{"formula": "Ca3Tl5", "sg": "No. 63", "case": "crystal structure from r2SCAN, cell edges b, a, c in order of increasing length", "xc": "LAK", "vF (Fermi-surface average) [×10⁵ m/s]": 5.89}
{"formula": "adlayer of atomic N on Ru/Si-terminated CsCl-type RuSi(110)", "case": "supercell area of 0.97 nm²", "xc": "rev-vdW-DF2", "remark": "not checked against measurements; the surface itself rearranges", "E_f per adsorbate at 6.2 nm⁻² (average, referenced to N2(g)) [eV]": -0.06, "E_f per adsorbate at 8.2 nm⁻² (average, referenced to N2(g)) [eV]": -0.04, "E_f per adsorbate at 12.3 nm⁻² (average, referenced to N2(g)) [eV]": 0.04, "E_f per adsorbate at 14.4 nm⁻² (average, referenced to N2(g)) [eV]": 0.15, "E_f per adsorbate at 16.5 nm⁻² (average, referenced to N2(g)) [eV]": 0.22}
{"formula": "Ru(0001) (clean surface)", "case": "Ru atom (in C9H10O3Ru; bonded to 4 C and O, and to 2 Ru of the surface) of reacted tricarbonyl(2,3-dimethylbutadiene)ruthenium (split into C8H10O2Ru (on Ru) and CO (on Ru)), θ = 0.99 nm⁻²", "xc": "r²SCAN+rVV10", "remark": "other products may be lower", "shortest Ru-C bond distance [Å]": 1.86, "d_max(Ru–C) [Å]": 2.20, "bond length d(Ru-O) [Å]": 2.30, "shortest bond length Ru-Ru (to the surface) [Å]": 2.57, "longest bond length Ru-Ru (to the surface) [Å]": 3.18, "perpendicular height above the outermost heavy atom of the adsorbate-free substrate [Å]": 2.3}
{"formula": "Lu3Ni7B2", "sg": "P63/mmc", "case": "r2SCAN structure", "xc": "PBEsol", "ballistic conductance per unit area across the (0001) plane [×10¹⁵ S/m²]": 0.498, "ballistic conductance per unit area across the (10-10) plane [×10¹⁵ S/m²]": 0.334, "ballistic conductance per unit area across the (11-20) plane [×10¹⁵ S/m²]": 0.339, "ballistic conductance per unit area across the (10-11) plane [×10¹⁵ S/m²]": 0.365}
{"formula": "pair of bare Ru(0001) and, as its reference, amorphous SiO2 with 4.1 OH/nm²", "case": "initial uptake of tricarbonyl(2,3-dimethylbutadiene)ruthenium after the inhibitor butylphosphonic acid (100 Pa; a full layer wherever it stays), precursor partial pressure 10 Pa", "xc": "transition-state theory on optB88-vdW//r²SCAN+rVV10 (no better than guessing on published processes)", "remark": "r2SCAN+rVV10 missed its lab check on sticking probabilities; first steps on ideal surfaces, not a film's selectivity; one patch of a glass that a learned potential made; the slab has a lower form; this approach missed its lab check on selectivity; uptake on Ru(0001) is rough; uptake on SiO2 may be too high", "log10(R_Ru(0001)/R_SiO2) for uptake at 150 °C": -54.1, "log10(R_Ru(0001)/R_SiO2) for uptake at 250 °C": -44.1}
{"formula": "the gas-phase dissociation CH2(SiMe3)2 → (CH3)3SiCH2Si(CH2)(CH3)2 + H", "case": "parent molecule: bis(trimethylsilyl)methane", "xc": "r²SCAN-D4//ωB97X-D3(BJ)", "remark": "not checked against measurements", "BDE(0 K) [eV]": 4.09}
{"formula": "a-TiO2 (4.1 OH/nm²)", "case": "reaction [C2H5O]* + MoCl5 → Cl* + [C2H5O]MoCl4 at a full inhibitor layer of ethanol (bound by EtOH + OH* → C2H5O* + H2O; 4.1 per nm²), less one molecule per cell,, cell footprint 1.46 nm², gas pressure set to 10 Pa", "xc": "transition-state theory on r²SCAN+rVV10", "remark": "not checked against measurements; from a constrained structure, not a true saddle; one patch of a glass that a learned potential made; the products lie above the transition state; with estimated vibrations", "Arrhenius activation energy of the reaction from the adsorbed state at 400 °C [eV]": 0.53, "log10 of the attempt frequency for reaction from the adsorbed state in s⁻¹ at 400 °C": 13.2, "log10 of the forward rate constant from the adsorbed state (s⁻¹) at 400 °C": 9.2, "log10 γ (γ = reaction probability per collision) at 400 °C": 0.0}
{"formula": "a-InGaZnO4 (6.9 OH/nm²)", "case": "O atom (in Cl2HOZr; bonded to H and Zr, and to In of the surface) of the adsorbed product of the step O-ZrCl3* + H2O → O-ZrCl2(OH)* + HCl (earlier: ZrCl4 binds at O-H and loses Cl as HCl), θ = 0.86 nm⁻²", "xc": "HSE06 ΔSCF on r²SCAN+rVV10 geometries", "remark": "not checked against measurements; one small patch, and a learned potential made the glass; the surface is metastable, as it has a lower form; the product may have lower forms", "O 1s chemical shift referenced to the oxygen atom bonded to 2 H in the free H2O molecule [eV]": -3.68}
{"formula": "free pair of neutral fluorine and tellurium atoms", "case": "lowest-energy state found, with respect to the isolated atoms", "xc": "scalar-relativistic LDA", "remark": "not checked against measurements", "interaction energy ΔE_int at 1.8 Å [eV]": -4.742}
{"formula": "AlMe3 adsorbed on hydroxylated monoclinic HfO2(-111), with 2.3 terminal OH, 2.3 bridging OH and 2.3 H2O per nm²", "case": "molecularly adsorbed at 0.76 per nm²", "xc": "RPA@PBEsol//r²SCAN+rVV10", "remark": "not checked against measurements; counts from the monomer, though the vapour can be largely dimers; a bond of the surface opens", "adsorption energy (negative if bound) [eV]": -1.35}
{"formula": "bare W(110)", "case": "reaction [C2H5S]* + HfCp(NMe2)3 → NMe2* + [C2H5S]Hf(C5H5)(NMe2)2 (HfCp(NMe2)3 = (cyclopentadienyl)tris(dimethylamido)hafnium) at a full inhibitor layer of diethyl sulfide (bound by Et2S → C2H5S* + C2H5*; 2.7 per nm²), 1.48 nm² cell, gas at 10 Pa", "xc": "transition-state theory on optB88-vdW//r²SCAN+rVV10", "remark": "not checked against measurements; from a constrained structure, not a true saddle; the final products' energy is unknown; with estimated vibrations", "log10 of the net rate per site in s⁻¹ at 150 °C, ignoring competing reactions": -29.5, "log10 of the net rate per site in s⁻¹ at 250 °C, ignoring competing reactions": -25.2, "log10 of the net rate per site in s⁻¹ at 350 °C, ignoring competing reactions": -22.3}
{"formula": "ordered Hf0.5Zr0.5O2", "sg": "No. 7", "case": "Cu(Hf) center, polar orthorhombic phase, Hf and Zr in alternate (001) planes, charge +1, spin 2, about C1 symmetry, nucleus: Zr with 7 O at 2.04 to 2.30 Å, 3.62 Å from the atom with the most spin", "xc": "HSE06", "remark": "this charge is never the stable one; a lower, rearranged state exists", "net unpaired spin inside the atomic Voronoi polyhedron [electrons]": 0.004, "spin-up minus spin-down s occupation in the atom's PAW sphere [electrons]": 0.002, "l = 1 component of the spin population in the atom's PAW sphere [electrons]": 0.001, "d-orbital spin population in the atom's PAW sphere [electrons]": 0.001}
{"formula": "free pair of neutral tantalum and gold atoms", "case": "state: lowest found, ratio: interaction energy / unscreened nuclear repulsion energy", "xc": "scalar-relativistic r²SCAN", "remark": "not checked against measurements", "Coulomb screening function at an internuclear distance of 0.45 Å": 0.0412, "Coulomb screening function at an internuclear distance of 0.5 Å": 0.0322, "Coulomb screening function at an internuclear distance of 0.6 Å": 0.0196, "Coulomb screening function at an internuclear distance of 0.7 Å": 0.0125, "Coulomb screening function at an internuclear distance of 0.8 Å": 0.00819, "Coulomb screening function at an internuclear distance of 0.9 Å": 0.00544}
{"formula": "Ni_4 cluster adsorbed on Co(0001)", "case": "lowest in energy among the heaped or upright isomers", "xc": "RPBE", "d_min(Ni-Ni) in the cluster [Å]": 2.35, "minimum distance to surface Co atoms [Å]": 2.40, "qB(cluster) [e]": -0.04, "Hirshfeld-partitioned net spin moment on the supported cluster [μB]": 3.5, "E_adh (vs. isolated cluster at its as-adsorbed geometry, positive if bound) [eV]": 6.41}
{"formula": "single selenium atom adsorbed on a suspended InSe monolayer", "xc": "rev-vdW-DF2", "remark": "the same atoms are lower as another defect; not checked against measurements", "binding energy of the free neutral atom to the sheet (positive if bound) [eV]": 1.58}
{"formula": "SiH3F adsorbed on Si/Ti-terminated Ti5Si3(0001)", "xc": "RPBE//rev-vdW-DF2", "remark": "the same calculation in rev-vdW-DF2 missed its lab check; the program warned about an electronic state", "adsorption energy E_ads (negative = bound) [eV]": -1.80, "formation energy E_f with respect to gaseous HF, SiH4 and H2 [eV]": -2.78}
{"formula": "Al2O3(0001) (α phase, clean surface)", "case": "ordered monolayer of the thiol C12H23F3S (R-SH → RS* + H*, R = 12,12,12-trifluorododecyl, H* on a surface anion), surface density 3.41 molecules per nm², 2 in each cell", "xc": "BEEF-vdW on rev-vdW-DF2 geometries", "remark": "this kind of calculation missed its lab check; such changes were mostly too negative", "work function change upon coating (vacuum level shift, no band bending) [eV]": 2.41}
{"formula": "the gas-phase ion-pair formation e⁻ + InH(OH2) → In(OH2)⁺ + H⁻ + e⁻", "xc": "B2GP-PLYP-D3(BJ)//ωB97X-D3(BJ)", "remark": "not checked against measurements", "0 K thermochemical limit for the reaction [eV]": 6.97}
{"formula": "gallium antimonide", "case": "Si(Ga) center, Δμi = 0 for all elements, relative to the elemental phases", "xc": "rev-vdW-DF2 with HSE06 band edges", "remark": "an unsure finite-size correction; not checked against measurements", "defect formation energy with EF halfway between the VBM and CBM [eV]": 1.03, "preferred defect charge q with the electron chemical potential at mid-gap [e]": 1}
{"formula": "otherwise H-covered Si(111)", "case": "band of the antisymmetric P-H stretch of PH2 bonded to Si (one mode per cell) at the reacting site after the step PH3(g) → PH2* + H* (at two neighbouring top atoms (bare Si and bare Si)), 1.2 nm² cell", "xc": "PBEsol", "remark": "not checked against measurements; the product may have lower forms; rough, from few k-points", "total in-plane IR intensity per cell (both components added) [km/mol]": 29}
{"formula": "the gas-phase abstraction Nb(CH3)3Cl2 + H → Nb(CH3)3Cl + HCl", "xc": "ωB97X-D3(BJ)", "first product's Hirshfeld charge on niobium [e]": 0.73, "r(H–Cl) for the bond formed in the second product [Å]": 1.28, "Mayer bond order of the new H-Cl bond in the second product": 0.99}
{"formula": "CH3Br adsorbed on Si-terminated TaSi2(10-12)", "xc": "rev-vdW-DF2", "remark": "this method missed its lab check on binding energies", "harmonic ΔG_ads at 200 °C, 10 Pa [eV]": 0.68, "harmonic ΔG_ads at 300 °C, 10 Pa [eV]": 0.89, "harmonic ΔG_ads at 400 °C, 10 Pa [eV]": 1.11}
{"formula": "the gas-phase ligand exchange HfCl4 + SiH2Cl2 → HfHCl3 + SiHCl3", "xc": "PBE0-D3(BJ)//ωB97X-D3(BJ)", "remark": "not checked against measurements; a lower saddle may exist", "TS enthalpy at 298 K relative to separated reactants (singlet pathway, step 1 of 2) [kJ/mol]": 89.6}
{"formula": "the reaction Al(C2H5)2Br* → Al(C2H5)2* + Br* on Al/Sc-terminated Al3Sc(111)", "xc": "harmonic transition-state theory on RPBE//rev-vdW-DF2", "remark": "an earlier saddle may be higher; no saddle was found on the path", "log10 of the forward rate coefficient in s⁻¹ at 200 °C": 12.7, "log10 of the forward rate coefficient in s⁻¹ at 300 °C": 12.8, "log10 of the forward rate coefficient in s⁻¹ at 400 °C": 12.9, "log10 of the site-normalized backward rate constant in s⁻¹ at unit coverages, 300 °C": 11.2, "log10 of the reactive sticking probability at 300 °C": -0.5}